DFT results

We ran r2SCAN on C_S in ordered ZnSe0.25S0.75 (P-43m) (atomically ordered alloy) and found that its closest carbon–sulfur distance, charge state +3 is 1.77 Å, its Δr(C) from the lattice site, q = +3 is 2.34 Å, its closest carbon–zinc distance, charge state 0 is 2.06 Å, its Δr(C) from the lattice site, q = 0 is 0.01 Å, its closest carbon–zinc distance, charge state -1 is 2.00 Å and its Δr(C) from the lattice site, q = -1 is 0.02 Å.
When C_S in galena (lead sulfide) is calculated with HSE06, the closest carbon–sulfur distance, charge state +4 is 1.58 Å, the Δr(C) from the lattice site, q = +4 is 3.45 Å, the closest carbon–sulfur distance, charge state +3 is 1.63 Å, the Δr(C) from the lattice site, q = +3 is 3.37 Å, the closest carbon–lead distance, charge state -2 is 2.59 Å and the Δr(C) from the lattice site, q = -2 is 0.00 Å.